Simulation summary

compound, case, theory, result
abstraction saddle point of the gas-phase reaction Al(CH3)3 + CF3 → Al(CH2)(CH3)2 + CHF3, doublet path, ωB97X-D3(BJ), C-H distance (breaking bond) 1.28 Å; MBO(C–H) for the breaking bond 0.59; forming C–H bond length 1.44 Å; C–H Mayer bond order (forming bond) 0.41
the gas-phase abstraction Al(CH3CH(CH3)O)(CH3)2 + CF3 → Al(CH3C(CH3)O)(CH3)2 + CHF3, -, ωB97X-D3(BJ), "bond length r(C–H) (reactant 1, reacting bond) 1.11 Å; Mayer bond order (MBO) of the reactive C–H bond in the first reactant 0.92; Hirshfeld charge of Al in the first reactant 0.61 e; partial charge on the reacting carbon atom of the first reactant (Hirshfeld) 0.03 e"